First-principles data

At the r2SCAN+rVV10 level, the reaction Si-O + HBr → Si-Br + H-O of one molecule with one Si-O bond in a-SiOCN containing 11 at.% H (Si40O40N18C10H14 cell) (at the TS for a typical Si–O bond with length 1.62 Å and Si–O–Si angle 120°, attacked Si having 3 O and 1 N neighbors, leaving O having 2 Si) (remark: the glass is a bond-switching model; the highest of 2 saddles; the attacked bond doesn't fully break; the search may have missed a lower form) shows an imaginary wavenumber ν̃‡ with the spectator glass atoms fixed of 970 1/cm, an interatomic distance from the attacked Si center to the leaving-group O of 1.77 angstrom, a separation between the Si under attack and the incoming molecule's Br of 2.31 angstrom, a d(Br_molecule–H_transferred) of 3.27 angstrom and an O(leaving)–H(transferred) distance of 1.20 angstrom.